First-principles data

At the SevenNet-0 (machine-learned potential) level, Nb3ZrN4 [P-6m2] shows a bulk modulus B0 of 305 GPa.
According to DFT-r2SCAN, a (110)-oriented In2Ir surface [Fm-3m] (6.7 Å film) has an average distance from each atom to its closest neighbor of 2.708 Å, a film thickness measured between the outermost atomic centers of 4.464 Å and a minimum distance between any two atoms of 2.677 Å.
According to DFT-HSE06, a (100)-oriented Ga5PSb4 surface [Imm2] (4.2 Å film) has a conduction band minimum below the vacuum level of 3.64 eV.
According to DFT-PBEsol, Cd5SSe4 [Immm] has an electronic density of states near the Fermi level (within about 0.2 eV) of 0.296 states/eV per atom.
At the optPBE-vdW level, a (010)-oriented RhSc3 surface [Pnma] (4.2 Å film) (remark: doubtful: it includes the strain energy of another functional's geometry) shows a surface energy σ of 1.31 J m-2.
According to DFT-PBEsol, an antimony-for-nickel substitution (site 1 of 2) in Ni3GeS4 [I-42m] (1 in 12) has a substitutional energy of 1.93 eV.
At the DFT-PBEsol level, the (100) surface of Rb2NiCl5 [I4mm] (10.5 Å film) shows an ionization energy of 6.24 eV.
At the r2SCAN+rVV10 level, Cu substituting for Cd in Mg3CdSe4 [P-43m] (1 in 8) shows a net magnetic moment of the simulation cell (spin only) of 1 μ_B and a maximum local spin moment of 0.385 μ_B.
According to DFT-r2SCAN, a palladium-for-iridium substitution in Al2Co5Ir [Amm2] (1 in 4) (remark: doubtful: the cells may differ in a second way, such as a distortion that only some of them made, so their differences needn't come from the stated change) has a lattice constant a of 4.206 Å, a unit-cell edge length b of 5.021 Å, a unit-cell edge length c of 9.066 Å, an average distance from the dopant site to its 12 nearest neighbors of 2.586 Å and a volume change per atom of 0.309 %.
At the SevenNet-l3i5 (machine-learned potential) level, Ni2CoNaO6 [C2/m] shows a lowest ω_opt(Γ) (< 0 if imaginary) of 107.6 cm^-1.
At the DFT-r2SCAN level, Zn9PdRh2 [P4/mmm] shows a lattice constant a of 3.771 Å and a unit-cell edge length c of 11.47 Å.
According to BLYP, a neutral N vacancy (next to 5 Nb and 1 Ti) in Ti3Nb3C2N4 [Pm] (24-atom cell) has an electronic density of states near the Fermi level (within about 0.4 eV) of 0.399 states/eV per atom.
At the PET-OMat-S (machine-learned potential) level, Cr8V [I4/mmm] shows an E_f of -0.03 eV/atom.
According to DFT-r2SCAN, a selenium-for-sulfur substitution (next to 4 Cd) in Cd4BeS5 [I-4] (1 in 15) has a lattice constant a of 8.956 Å, a unit-cell edge length c of 5.709 Å, an average distance from the dopant site to its 4 nearest neighbors of 2.622 Å and a volume change per atom of 0.835 %.
According to TM, a (110)-oriented NbTaGe4 surface [C2/m] (9.4 Å film) has a work function of 4.75 eV.
At the DFT-r2SCAN level, a (100)-oriented InPt2U2 surface [P4_2/mnm] (3.7 Å film) (remark: doubtful: it includes the strain energy of another functional's geometry) shows a surface energy σ of 1.60 J m-2.
At the PET-OMat-S (machine-learned potential) level, a gold-for-tin substitution in SnTi2 [P6_3/mmc] (1 in 12) shows a substitutional energy of 0.14 eV.
At the SevenNet-l3i5 (machine-learned potential) level, Ni3Co2RuTa2 [Amm2] shows an E_f of -0.29 eV/atom.
According to DFT-PBEsol, a (100)-oriented ZnPrSbO surface [P4/nmm] (6.1 Å film) has a computed Eg of 0.00 eV.
At the DFT-HSE06 level, InSc3Y2N6 [C2] shows a computed largest gap near EF of 1.768 eV and a computed gap between the highest occupied and lowest unoccupied levels of 1.768 eV.
According to DFT-r2SCAN, Ti3Co2Si3 [Cmcm] has an electronic density of states near the Fermi level (within about 0.4 eV) of 0.732 states/eV per atom.
At the DFT-r2SCAN level, Pt2ScGe [Cmcm] shows an E_f of -1.05 eV/atom.
At the DFT-r2SCAN level, Sn substituting for Al (site 1 of 2) in TiNbAl2 [I-4m2] (1 in 18) shows an electronic density of states near the Fermi level (within about 0.4 eV) of 0.620 states/eV per atom.
According to r2SCAN+D3(BJ), a (001)-oriented MoV3 surface [Cmcm] (6.4 Å film) has a work function of 4.88 eV.
At the DFT-PBEsol level, the (100) surface of Cs2MoOF5 [I4mm] (9.7 Å film) shows a conduction band minimum below the vacuum level of 3.46 eV.
At the DFT-r2SCAN level, a neutral vacancy on the calcium sublattice in Pt3RhCa2 [R-3m] (24-atom cell, from the pure elements) shows a ΔEf of 2.84 eV.
At the DFT (LDA) level, a neutral Y-on-Cu antisite in Y3CuO [Cmcm] (30-atom cell) shows an electronic density of states near the Fermi level (within about 0.4 eV) of 0.809 states/eV per atom.
At the DSH level, a neutral boron interstitial in Sr2H3B5O11 [C2] (42-atom cell) (remark: doubtful) shows a computed largest gap near EF of 4.747 eV.
According to DFT-PBEsol, La6NbO12 [R-3] (remark: without LO-TO splitting) has a highest-frequency Γ mode without LO–TO splitting of 665 cm^-1.
According to r2SCAN+SOC, a selenium-for-antimony substitution (site 1 of 3) in Ga7As4Sb3 [P1] (1 in 6) (remark: doubtful: it includes the strain energy of another functional's geometry) has a substitutional energy of -0.08 eV.
At the DFT-HSE06 level, an yttrium-for-iridium substitution in IrGe4 [P3_121] (1 in 6) shows a substitutional energy of 2.31 eV.
According to SOGGA, a silicon-for-indium substitution (site 1 of 2) in In2BaO4 [P2_1/m] (1 in 8) (remark: doubtful: it includes the strain energy of another functional's geometry) has a substitutional energy of -0.97 eV.